{"compound": "monoclinic HfO₂", "space_group": "P2₁/c", "system": "tin replacing hafnium complexed with sulfur replacing oxygen, C1-symmetric defect at the 3-fold O site, q = +4", "method": "RPBE at r2SCAN's lattice", "mean distance from S to 2 O neighbours (for the defect's S) [Å]": 1.581}